Simulation summary

CuSiO3 [P21/m]; rev-vdW-DF2 (remark: not the ground state); largest spin moment on one atom 0.634 μB
Mg3 Mn1 N3 [Cmcm, No. 63]; MVS; largest spin moment on one atom 2.034 μB
Br6 Cs2 Mn1 [Fm-3m, No. 225], (110) facet, 11.2 Å thin film; r2SCAN+rVV10; largest spin moment on one atom 3.280 μB
Fe2 O7 P2 [P2_1/c, No. 14], (010) facet, 9.8 Å thin film; DFT-r2SCAN; largest spin moment on one atom 3.531 μB